1. PdAuIn4 [P4/mmm], neutral B interstitial, 24 atoms per supercell, pure elements as reference: PET-MAD-S 1.6 (machine-learned potential) E_form 2.53 eV
2. Y6ZrO12 [R-3], neutral missing O atom (next to 3 Y and 1 Zr), 38 atoms per supercell, pure elements as reference: GGA-PBEsol E_form -0.14 eV
3. In6GaAlP8 [R3m], neutral missing P atom (site 4 of 8), 48 atoms per supercell, pure elements as reference: r²SCAN E_form 3.99 eV
4. La2IrPt3Ga4 [P-4m2], neutral Ga interstitial, 30-atom cell, from the pure elements: BEEF-vdW (remark: doubtful: it includes the strain energy of another functional's geometry) E_form 2.11 eV
5. V14MoIr [P4/mmm], neutral missing vanadium atom (site 3 of 5), 32 atoms per supercell, pure elements as reference: GGA-PBEsol E_form 2.39 eV
6. Sc2Ru4GaAl [P4/mmm], neutral Ru-on-Sc antisite (site 1 of 2), 32 atoms per supercell, pure elements as reference: r²SCAN E_form 1.74 eV
7. AuNiBi [F-43m], neutral Au-on-Bi antisite, 24 atoms per supercell, pure elements as reference: OFR2 E_form 0.88 eV
8. Pd8AuSn2 [Immm], neutral Pd vacancy (next to 2 Au, 8 Pd and 2 Sn), 33-atom cell, from the pure elements: PET-MAD-S 1.6 (machine-learned potential) E_form 1.03 eV
9. WMoSe2Te2 [Pmm2], neutral Se-on-Te antisite (next to 3 W), 24 atoms per supercell, pure elements as reference: optB88-vdW E_form -0.79 eV
10. ordered In0.5Ga0.5Sb [Pm], neutral missing Sb atom (site 1 of 6), 24 atoms per supercell, pure elements as reference: HSE E_form 2.70 eV
11. In2AsSb [Pmc21], neutral In-on-Sb antisite, 32-atom cell, from the pure elements: r²SCAN E_form 1.60 eV
12. ordered CdS0.75Se0.25 [P-4m2], neutral missing S atom (site 2 of 2), 32 atoms per supercell, pure elements as reference: LDA E_form 2.88 eV